DFT results

the reaction SiF2I* → SiFI* + F* on Si-terminated CoSi2(111) | harmonic transition-state theory on r2SCAN+rVV10//rev-vdW-DF2 (remark: the same calculation in rev-vdW-DF2 missed its lab check on barriers) | log10 of the forward rate constant in s⁻¹ at 200 °C 7.0 | log10 of the forward rate constant in s⁻¹ at 300 °C 8.0 | log10 of the forward rate constant in s⁻¹ at 400 °C 8.7 | log10 of the backward rate constant in site⁻¹ s⁻¹ at 300 °C and unit coverages 10.5
reaction CH3NC(CH3)NCHO* + O* → CH3NC(CH3)NCO* + OH* on the Cu(111) surface | harmonic transition-state theory on rev-vdW-DF2 (remark: this method missed its lab check on barriers) | log10(k_f/s⁻¹) at 200 °C, per site at unit coverages 0.4 | log10(k_f/s⁻¹) at 300 °C, per site at unit coverages 2.6 | log10(k_f/s⁻¹) at 400 °C, per site at unit coverages 4.2 | log10 of the backward rate constant in site⁻¹ s⁻¹ at 300 °C and unit coverages 2.7